RbAu<sub>3</sub>S<sub>2</sub> in C2/m; r2SCAN meta-GGA (remark: doubtful); harmonic mean of the directional hole effective masses: 1.483 mₑ